DFT results

| compound | symmetry | system | theory | remark | result |
|---|---|---|---|---|---|
| bare Mo(110) | - | reaction Mo(PhEt)2 → C16H19Mo* + H* (by C-H scission; Mo(PhEt)2 = bis(ethylbenzene)molybdenum) at a full inhibitor layer of butanethiol (bound by BuSH → C4H9S* + ½ H2; 5.9 per nm²), less one molecule per cell,, 1.54 nm² cell | r²SCAN+rVV10 | not checked against measurements; a structure isn't fully relaxed | reaction energy with the products still adsorbed, referenced to the separated reactants 0.39 eV |
| product complex for the gas-phase ligand-exchange reaction AlCl3 + AlI3 → AlCl2I + AlClI2 | - | singlet spin state | PBE0-D3(BJ)//ωB97X-D3(BJ) | not checked against measurements | enthalpy at 298 K with respect to the infinitely separated reactants -125.1 kJ mol⁻¹ |
| tungstenite (tungsten disulfide) | P6_3/mmc, No. 194 | interstitial argon atom | HSE06 | a lower state may be missing; this method missed its lab check | only stable charge state 0.00 e |
| a-In–Ga–Zn–O with cation ratio In:Ga:Zn = 10:1:1 | - | O atom (bonded to 3 In and 1 Ga at 2.05 to 2.19 Å), no defects, quench #3 | LAK on r²SCAN geometries | such values missed their lab check; a learned potential made the glass | ¹⁷O C_Q -1.16 MHz |
| O_ad on the (110) face of Rh | - | O at 1.6 at./nm², strongest binding site | rev-vdW-DF2 | - | maximum atomic displacement d_max in the host 0.08 Å; elastic strain energy stored in the host lattice 0.10 eV |
| a-In–Ga–Zn–O with cation ratio In:Ga:Zn = 2:1:1 | - | O atom (neighbours In at 2.11 Å (which has 4 O), In at 2.16 Å (5 O), In at 2.25 Å (6 O), In at 2.33 Å (6 O); 2.88 Å from the defect) at interstitial H (charge 0; as H on metal; nearest metals In at 1.9 Å, Ga at 2.5 Å, In at 3.0 Å, Zn at 3.2 Å and In at 3.3 Å) | HSE06 on r²SCAN geometries | a learned potential made the glass; the structure isn't a minimum in HSE06; this form is never the stable one in HSE06 | isotropic component of the ¹⁷O hyperfine tensor -8.0 MHz; smallest-magnitude principal component of the oxygen-17 hyperfine interaction 8.2 MHz; principal value of A(¹⁷O) with the second-largest magnitude 8.5 MHz; ¹⁷O hyperfine coupling A_zz (largest-magnitude principal value) -40.6 MHz |
| F2 adsorbed on fluorinated monoclinic HfO2(-111), with 18.3 F per nm² | - | coverage 0.76 per nm², reacted: split into 2 × F (on Hf), 1 F-F bond opened | RPBE-D3//r²SCAN+rVV10 | not checked against measurements; the surface is metastable, as it has a lower form; other products may be lower | reaction energy for chemisorption from the gas, with reaction at the surface (negative = exothermic) -3.64 eV |
| the gas-phase reaction WCl5 + cyclo[OSiH2OSiH2] → W(OSiH2OSiH2Cl)Cl4 | - | second reactant: a molecular model of a siloxane ring of two Si; surface modeled: silica | PW6B95-D3(BJ)//ωB97X-D3(BJ) | not checked against measurements; strong spin-orbit coupling is left out | enthalpy of reaction at 298 K -156.6 kJ mol⁻¹ |
| the gas-phase reaction InEt2(hmds) + H2O → InEt2(OH) + SiMe3(NHSiMe3) | - | hmds: bis(trimethylsilyl)amido | ωB97M(2)//PBE0-D3(BJ) | not checked against measurements; the saddle lies below the separated products; the reactants first form a complex; the barrier from the reactants' complex may be much higher | apparent enthalpy barrier of the single step at 298 K, relative to infinitely separated reactants -22.8 kJ mol⁻¹ |
| Ru(cyclo-CCHCHCHCH)(CH3)(CO)2(ads) on Ru(0001) | - | - | r²SCAN+rVV10//rev-vdW-DF2 | the same calculation in rev-vdW-DF2 missed its lab check | formation energy relative to Ru(s), CH4(g), H2O(g) and H2(g) 7.60 eV |
| p(2×2) asymmetric-dimer reconstruction of clean Si(100) | - | surface Si atom (bonded to 3 Si, and to Si of the adsorbate; 0.4 Å below the adsorbate-free surface's top heavy atom; one of 2 alike) beside reacted SiCl2 (split into ClSi (on Si) and Cl (on Si)), adsorption density 0.85 nm⁻² | r²SCAN+rVV10 | other products may be lower | smallest bonded Si–Si distance 2.40 Å; largest bond length d(Si–Si) 2.41 Å; Si–Si bond length to the adsorbate 2.38 Å |
| O2 interstitial in amorphous Ga-Zn oxide with a cation ratio of Ga:Zn = 5:1 | - | next to a cavity, relaxed structure at charge 0: triplet O2 bound to Zn through one O at 2.46 Å, second O not metal-bound | HSE06 | a learned potential made the glass; not checked against measurements, and a related check on crystals missed; one site in one model | effective U parameter (correlation energy) 0.11 eV |
| tin-doped HfO2 in the polar Pca2_1 phase, Sn on 25% of cation sites | - | no applied stress, one quasirandom Hf24Sn8O64 supercell, single-domain homogeneous reversal by way of the T phase (P4_2/nmc) | PBEsol | not checked against measurements; the tetragonal structure is distorted | barrier height for polarization switching 58.2 meV per formula unit; E_reversed − E_initial (dopants fixed in place) -0.3 meV per formula unit; P_s = ΔP/2 along the c axis 45.1 μC cm⁻² |
| alpha-cristobalite SiO2 (101) surface carrying 4.9 × 10¹⁴ single silanols/cm² | - | band of the bend of OH bonded to Si (mixed with the motion of the slab's own bonds; Si-O stretch of OH bonded to Si; the higher in wavenumber of 2 such; 5 modes per cell) at the reacting site before the step O-H* + Si(nPr)(OMe)3 → O-Si(nPr)(OMe)2* + MeOH, A_cell = 1.6 nm² | PBEsol | such values missed their lab check in r2SCAN+rVV10 | intensity-weighted mean harmonic frequency 972 cm-1 |
| gas-phase reaction BiH2(NCO) → BiH + HNCO | - | - | transition-state theory on PBE0-D3(BJ) | not checked against measurements; the products need a change of spin | log10 k_uni (s⁻¹) in the high-pressure limit at 200 °C -3.0; log10 k_uni (s⁻¹) in the high-pressure limit at 300 °C -0.1; log10 k_uni (s⁻¹) in the high-pressure limit at 400 °C 1.9 |
| breaking of the In-As bond in a cluster model of InAs, In(OH)2(H2O)-AsH2, on reaction with OH⁻ in the aqueous phase | - | hydrolytic pathway, 1 M etchant, 3 added explicit waters | ωB97M-V/SMD//B3LYP-D4 | this method missed its lab check; includes the metal's uptake of water; the metal may hold too few waters | electronic energy of the entrance-channel complex relative to the separated-reactant asymptote -117.1 kJ mol⁻¹; electronic energy of the intermediate relative to the separated reactants (with the bond broken and no new group other than water on the metal) -18.2 kJ/mol; electronic energy of the second transition state (hydrogen transfer) with respect to the isolated reactants 5.4 kJ mol⁻¹; E_el(product complex) − E_el(separated reactants) -52.6 kJ mol⁻¹ |